Q: What does PBEsol on HSE06 geometries give for interstitial H (charge +1; 0.9 Å into the amorphous InGa3Zn2O8 from the interface; nearest its centre are H at 0.0 Å, O at 1.0 Å and O at 1.6 Å) in a stack of amorphous HfO<sub>2</sub>/amorphous InGa<sub>3</sub>Zn<sub>2</sub>O<sub>8</sub> heterostructure (remark: atoms' shifts narrowly missed their lab check; one small model of the interface)?
A: The initial-state Zn 2p XPS shift produced by the defect at a single atomic site 2.7 Å from its center is 0.13 eV, the initial-state Ga 2p XPS shift produced by the defect at a single atomic site 2.7 Å from its center is 0.17 eV, the initial-state Hf 4f XPS shift produced by the defect at a single atomic site 2.7 Å from its center is 0.21 eV, the initial-state O 1s XPS shift produced by the defect at a single atomic site 2.8 Å from its center is 0.31 eV, the initial-state O 1s XPS shift produced by the defect at a single atomic site 2.9 Å from its center is 0.16 eV and the initial-state Ga 2p XPS shift produced by the defect at a single atomic site 3.3 Å from its center is 0.19 eV.